DFT results

At the HISS level, the (110) facet of cubic InCsBr3 [Fm-3m, No. 225] (12.1 Å thick film) shows an electron affinity of 4.25 eV. At the MS0 level, the (010) surface of Cd4ZnSeTe4 [Cm] (6.7 Å film) shows an electron affinity of 3.69 eV. At the DFT-PBEsol level, the (010) surface of Ga2PSb [Cm] (6.1 Å film) shows an electron affinity of 4.89 eV. According to DFT-r2SCAN, the (100) facet of tetragonal AlInBaTe4 [P4/nbm, No. 125] (12.8 Å thick film) has an electron affinity of 4.08 eV. At the DFT-HSE06 level, the (11-20) facet of trigonal Zn2SrF6 [P-31m, No. 162] (8.0 Å thick film) shows an electron affinity of 2.74 eV. At the HSE06+D3(BJ) level, a nanosheet of triclinic Bi4Sb2S2Te7 [P1, No. 1] (2 ML) (remark: doubtful) shows an electron affinity of 4.84 eV. At the HSE03+SOC level, the (100) facet of orthorhombic Bi2Co2TaSc [Pmn21, No. 31] (8.6 Å thick film) shows an electron affinity of 3.79 eV. According to DFT (LDA), the (11-20) facet of rhombohedral Sr2AsCl [R-3m, No. 166] (4.5 Å thick film) has an electron affinity of 1.85 eV. At the DFT-r2SCAN level, the (001) facet of orthorhombic Ba2Si (dibarium silicide) [Pnma, No. 62] (19.9 Å thick film) shows an electron affinity of 1.78 eV. At the r2SCAN+rVV10 level, the (10-11) facet of trigonal Ti2CeO6 [P-31m, No. 162] (13.0 Å thick film) shows an electron affinity of 5.49 eV. At the DFT-HSE06 level, the (100) facet of tetragonal BaCuSF (barium copper sulfur fluoride) [P4/nmm, No. 129] (16.1 Å thick film) shows an electron affinity of 1.30 eV. At the DFT-PBEsol level, the (10-10) facet of hexagonal Cs3AuO (cesium auride oxide) [P63/mmc, No. 194] (20.1 Å thick film) shows an electron affinity of 1.63 eV. According to DFT-PBEsol, the (100) facet of monoclinic ordered In0.6Ga0.4P [C2, No. 5] (13.5 Å thick film) has an electron affinity of 3.56 eV. At the HLE16 level, the (001) facet of orthorhombic Ag2RaSiSe4 [I222, No. 23] (8.4 Å thick film) shows an electron affinity of 3.97 eV. According to DFT-HSE06, a (010)-oriented slab of Cu2Ag2TeO6 (around 9 Å in thickness, indices relative to the ordered structure's axes, outermost Cu exchanged for Cr) (remark: doubtful) has an electron affinity of 3.77 eV. At the DFT-PBEsol level, the (100) surface of Ag2InBS4 [I-4] (5.5 Å film) shows an electron affinity of 4.58 eV. At the DFT-HSE06 level, the (11-20) surface of Li2SrSe2 [P-3m1] (8.6 Å film) shows an electron affinity of 1.81 eV. At the DFT-HSE06 level, the (11-20) facet of trigonal TlScGeCl6 [P312, No. 149] (13.4 Å thick film) shows an electron affinity of 2.94 eV. At the DFT-r2SCAN level, the (11-20) surface of CaHfO3 [R-3] (5.5 Å film) shows an electron affinity of 1.91 eV. At the HSE06+D3 level, a nanosheet of orthorhombic Pd2Se3 [Cmcm, No. 63] (3 ML) shows an electron affinity of 4.32 eV. According to DFT-HSE06, the (010) facet of orthorhombic Au2BaGeTe4 [I222, No. 23] (11.9 Å thick film) has an electron affinity of 4.40 eV. According to HISS+SOC, the (110) facet of cubic ScRbCs2F6 [Fm-3m, No. 225] (13.2 Å thick film) has an electron affinity of 1.22 eV. According to DFT-HSE06, the (010) facet of tetragonal Bi2PdRuHf2 [I-42d, No. 122] (4.5 Å thick film) has an electron affinity of 3.60 eV. According to DFT-HSE06, the (100) facet of orthorhombic AlCsH2 [Cmcm, No. 63] (14.8 Å thick film) has an electron affinity of 1.90 eV. At the DFT-PBEsol level, the (010) facet of monoclinic Al2In3P3Sb2 [Cm, No. 8] (6.3 Å thick film) shows an electron affinity of 4.82 eV. According to DFT-PBEsol, a neutral Se-on-Te antisite in a sheet of CuBiSeTe (32-atom cell) has an electron affinity of 4.80 eV. According to DFT-r2SCAN, the (001) facet of orthorhombic perovskite yttrium indium oxide (8.2 Å thick film) has an electron affinity of 3.61 eV. According to DFT-HSE06, the (100) surface of CaB2C2 [I4/mcm] (5.3 Å film) has an electron affinity of 2.47 eV. According to DFT (LDA), S substituting for Cl (site 3 of 3) in a sheet of VNICl3 (5.56% S) (remark: doubtful) has an electron affinity of 6.08 eV. At the DFT-PBEsol level, a (11-20)-oriented slab of ZnKP (around 10 Å in thickness, indices relative to the ordered structure's axes, outermost K exchanged for Rb) shows an electron affinity of 2.35 eV. According to DFT-PBEsol, the (100) facet of monoclinic Ni5O8 [C2/m, No. 12] (4.5 Å thick film) (remark: not the ground state) has an electron affinity of 5.37 eV. At the DFT-PBEsol level, the (001) facet of orthorhombic Y2Se3 (yttrium(III) selenide) [Fddd, No. 70] (6.0 Å thick film) shows an electron affinity of 3.34 eV.